DFT (PBE) predicts that the (010) surface of ZrTiSiGe (space group P21/m) (7.4 Å film) has a density of states within about 0.2 eV of the Fermi level of 0.637 states/eV per atom.

DFT (PBEsol) predicts that the (11-20) surface of θ-TaN (space group P-6m2) (5.9 Å film) has a density of states within about 0.2 eV of the Fermi level of 0.560 states/eV per atom.

revPBE predicts that the (1 1 1) facet of silver (Ag) (space group Fm3̄m) (t_film = 9.6 Å) has a density of states within about 0.2 eV of the Fermi level of 0.296 states/eV per atom.

r2SCAN meta-GGA gives ScHf₅ (space group P6̄2m) a density of states within about 0.2 eV of the Fermi level of 0.599 states/eV per atom.